When AlGaO3 [R3c] is calculated with DFT-PBE, the hole eff. mass (directional harmonic avg.) is 1.488 m0.
We ran DFT (LDA) on ZnCd3Se4 [#25] and found that its hole eff. mass (directional harmonic avg.) is 0.127 m0, its modulus of rigidity (Hill average) is 19.26 GPa and its Hill Young's modulus EH is 52.13 GPa.
When GeSnSi4N8 [#6] is calculated with DFT-r2SCAN (remark: doubtful), the hole eff. mass (directional harmonic avg.) is 1.570 m0.
We ran DFT-r2SCAN on Al4As3P [#8] and found that its hole eff. mass (directional harmonic avg.) is 0.353 m0.
When GaIn4P2As3 [#44] is calculated with LAK, the hole eff. mass (directional harmonic avg.) is 0.172 m0.
We ran DFT-PBEsol on Zn4SnCdMg2O8 [#1] and found that its hole eff. mass (directional harmonic avg.) is 1.668 m0 and its formation energy referenced to the P1 phases of MgCdZn2O4 and MgSnZn2O4 is -13.56 meV per atom.
When Al4AsP3 [#215] is calculated with DFT-PBE, the hole eff. mass (directional harmonic avg.) is 0.317 m0.
When AlInSbP [#8] is calculated with DFT (LDA), the hole eff. mass (directional harmonic avg.) is 0.177 m0 and the formation energy referenced to the R3m phases of InAlSb2 and InAlP2 is 21.70 meV per atom.
We ran DFT-PBE on Ga4In3AlO12 [#164] (remark: doubtful) and found that its hole eff. mass (directional harmonic avg.) is 1.775 m0.
When K2O6BrCl [#160] is calculated with r²SCAN+D3(BJ)-ATM, the hole eff. mass (directional harmonic avg.) is 1.953 m0, the maximum phonon frequency at Γ (simulation cell) is 942.7 cm^-1 and the formation energy referenced to the R3m phases of KO3Br and KO3Cl is 7.195 meV per atom.
When ZrHfSe4 [#12] is calculated with r²SCAN+D3(BJ), the hole eff. mass (directional harmonic avg.) is 0.324 m0.
When AlInZnO4 [#74] is calculated with DFT-PBEsol (remark: doubtful), the hole eff. mass (directional harmonic avg.) is 1.325 m0.
We ran DFT-r2SCAN on GaBAs2 [#115] and found that its hole eff. mass (directional harmonic avg.) is 0.172 m0.
When GaAl2In3Se6 [#8] is calculated with PBE+D3(BJ), the hole eff. mass (directional harmonic avg.) is 0.309 m0, the modulus of rigidity (Hill average) is 16.78 GPa, the Hill Young's modulus EH is 42.12 GPa, the maximum phonon frequency at Γ (simulation cell) is 352.4 cm^-1, the formation energy referenced to the Cm phases of InGaSe2 and InAlSe2 is -9.061 meV per atom and the Poisson's ratio νH in the Hill approximation is 0.255.
When AlInGa2P3As [Pm] is calculated with DFT-PBEsol, the hole eff. mass (directional harmonic avg.) is 0.185 m0, the modulus of rigidity (Hill average) is 42.24 GPa, the Hill Young's modulus EH is 106.9 GPa, the formation energy referenced to the Amm2 phases of In2Ga2P3As and Al2Ga2P3As is 10.22 meV per atom, the Poisson's ratio νH in the Hill approximation is 0.266 and the estimated Vickers hardness (empirical correlation) is 6.378 GPa.
We ran mBJ on AlSc2YN4 [#10] and found that its hole eff. mass (directional harmonic avg.) is 0.416 m0.
When a free-standing 2D crystal of WSTe [#164] (1 monolayer) is calculated with PBE+D3(BJ), the hole eff. mass (directional harmonic avg.) is 8.297 m0.
We ran r²SCAN+D3(BJ) on a free-standing 2D crystal of ZrHf2S2Se4 [#8] (1 monolayer) and found that its hole eff. mass (directional harmonic avg.) is 0.221 m0.
We ran DFT-PBE on HfSnSi2O8 [I-4m2] and found that its hole eff. mass (directional harmonic avg.) is 2.349 m0.
When ZrHfN2S [#8] is calculated with DFT-r2SCAN, the hole eff. mass (directional harmonic avg.) is 0.492 m0.
When MgCdSnGeO6 [R3] is calculated with WC, the hole eff. mass (directional harmonic avg.) is 1.877 m0.
When a free-standing 2D crystal of berndtite (SnS2) [#164] (2-layer-thick film) is calculated with PBE+D3(BJ), the hole eff. mass (directional harmonic avg.) is 0.451 m0.
We ran DFT-PBE on Al3GaSc2N6 [#12] and found that its hole eff. mass (directional harmonic avg.) is 0.517 m0.
When Al2ScYO6 [#146] is calculated with rSCAN (remark: doubtful), the hole eff. mass (directional harmonic avg.) is 1.802 m0.
We ran TPSS on In3AlB2N6 [P31m] and found that its hole eff. mass (directional harmonic avg.) is 0.305 m0.
We ran DFT-PBE on Zn4CdMgO6 [#8] and found that its hole eff. mass (directional harmonic avg.) is 0.529 m0 and its formation energy referenced to the Cm phases of MgZn2O3 and CdZn2O3 is -0.806 meV per atom.
We ran DFT-r2SCAN on a free-standing 2D crystal of Al4Te2SeS and found that its hole eff. mass (directional harmonic avg.) is 0.230 m0.
We ran DFT (LDA) on Zn5BeO6 [#157] and found that its hole eff. mass (directional harmonic avg.) is 0.639 m0.
We ran DFT-r2SCAN on Ga5AsSb4 [#8] and found that its hole eff. mass (directional harmonic avg.) is 0.058 m0.
We ran DFT-PBEsol on CSiO4 [C2221] and found that its hole eff. mass (directional harmonic avg.) is 1.918 m0.
We ran AM05 on Ti2LaKO6 [#121] (remark: doubtful) and found that its hole eff. mass (directional harmonic avg.) is 1.212 m0.
When a sheet of AlSe [C2/m] (3 layers) is calculated with DFT (LDA), the hole eff. mass (directional harmonic avg.) is 1.096 m0.